Ni$_5$Zn$_2$As (I4/mmm), (100) facet, d$_{slab}$ = 5.4 Å by HSE06 → calculated band gap 0.00 eV
V$_3$Cr$_2$Ru (P4/mmm), (101) facet, d$_{slab}$ = 8.3 Å by HSEsol → calculated band gap 0.00 eV
Na$_4$AgI$_5$ (R$\bar{3}$m) by HSE06 → calculated band gap 3.71 eV
Ru4Co3Au2 (Fmm2) by PBEsol (remark: not the ground state) → calculated band gap 0.00 eV